Computed values

PBEsol run on asymmetric 69° grain boundary (-3 -7 5)/(3 -1 11) in L10 TiAl (remark: not checked against measurements; sensitive to the k-points) finished: EGB = 1.23 J/m²